Calculated properties

At the r²SCAN+U level, Mg9CuO10 (space group C2/m) shows a magnetic moment of 0.00 μB/atom.
At the r²SCAN level, the (210) face of Pt2Fe4Y (space group P4_2/mnm) shows a surface energy of 1.83 J/m2.